Simulation summary

rev-vdW-DF2 predicts that a bilayer of GaSe-type Ga2SSe (S-Ga-Ga-Se from the bottom) on SnS2 in AbC AccA stacking (bottom-up stacking notation, uppercase anions, strained into a commensurate 1×1 cell) (remark: not checked against measurements; sensitive to the choice of valence shells) has a distance from the top atomic plane of the lower layer to the bottom atomic plane of the upper layer of 3.050 angstrom. rev-vdW-DF2 predicts that a parallel bilayer of MgCl2 on ZrS2 in AbC AbC stacking (sites lettered from the bottom, anions in capitals, strained to a common lattice) (remark: not checked against measurements) has a distance from the top atomic plane of the lower layer to the bottom atomic plane of the upper layer of 3.032 angstrom, a change in electrostatic potential from the bottom vacuum to the top vacuum of 107.5 mV, a rigid-layer shear mode frequency of 20.6 cm⁻¹ and an out-of-plane rigid-layer mode frequency of 41.9 cm⁻¹. optB86b-vdW predicts that the AbC AbC-stacked SnSSe/HfSe2 heterobilayer with SnSSe on top, ordered Se-Sn-S from the bottom (bottom-up stacking notation, uppercase anions, strained into a commensurate 1×1 cell) (remark: not checked against measurements; sensitive to the choice of valence shells) has a distance from the top atomic plane of the lower layer to the bottom atomic plane of the upper layer of 3.040 angstrom. optB86b-vdW gives a parallel bilayer of GaSe-type AlTe in AbbA BccB stacking (stacking order: bottom → top, anions: uppercase) (remark: not checked against measurements; sensitive to the choice of valence shells) a distance from the top atomic plane of the lower layer to the bottom atomic plane of the upper layer of 3.474 angstrom. rev-vdW-DF2 gives a bilayer of α-In2Se3-type In2Te3 (fourfold side up) on α-In2Se3-type In2Te3 (fourfold side down) in AbBcA AbCcA stacking (stacking order: bottom → top, anions: uppercase) (remark: not checked against measurements; a layer's own planes slip at some shifts, so it may keep its form only by symmetry; sensitive to the choice of valence shells) a distance from the top atomic plane of the lower layer to the bottom atomic plane of the upper layer of 4.064 angstrom. rev-vdW-DF2 gives antiparallel (AP) GaSe-type AlSe on PtSe2, stacked AbC AccA from bottom to top (bottom-up stacking notation, uppercase anions, strained into a commensurate 1×1 cell) (remark: not checked against measurements; sensitive to the choice of valence shells) a distance from the top atomic plane of the lower layer to the bottom atomic plane of the upper layer of 3.091 angstrom.